First-principles data

Task: estimate the MN15-L result for half-Heusler IrZrAs.
Answer: calculated smallest direct gap 1.095 eV

Task: estimate the HSE06 result for tetragonal Ga2Ti4VTa (I4/mmm) (remark: doubtful).
Answer: lowest optical phonon at the zone centre (negative if imaginary) 81.26 cm⁻¹

Q: What does PET-OMat-S (machine-learned potential) give for tetragonal ScCdSe2 (P4/mmm)?
A: The lowest optical phonon at the zone centre (negative if imaginary) is 33.62 cm⁻¹.

Task: estimate the r2SCAN result for orthorhombic Al3NPAs (Imm2) (at 7.5 GPa).
Answer: lowest optical phonon at the zone centre (negative if imaginary) 102.7 cm⁻¹, mean lattice thermal conductivity at 300 K 29.47 W/(m K) and mean lattice thermal conductivity at 300 K with a single isotope of each element 29.47 W/(m K)